DFT results

According to DD-PBE0 + transition-state theory with r²SCAN prefactors, H interstitial in amorphous Ga-Zn-O (Ga:Zn = 1:2) (site average) (remark: a learned potential made the glass; not checked against measurements; in r2SCAN it would probably ionise first at some sites; a larger cell would probably lower r2SCAN's barrier at some sites) has a log10 of the lowest-barrier hop's rate per second (charge -1, from H on metal to a hydroxyl, at 100 °C) of -4.4, a log10 of the lowest-barrier hop's rate per second (charge -1, from H on metal to a hydroxyl, at 250 °C) of 0.6 and a log10 of the lowest-barrier hop's rate per second (charge -1, from H on metal to a hydroxyl, at 400 °C) of 3.5.